First-principles data

| Crystal | Symmetry | Theory | Electronic permittivity by r2SCAN |
|---|---|---|---|
| OsIrSiP7 | P21 | r2SCAN | 15.00 |